We ran HSE06 hybrid DFT on W₂TiSi₂C₅ (space group R3m) (uniaxial strain ∥ [0001]: +2%) and found that its V/N is 11.9 Å³ per atom.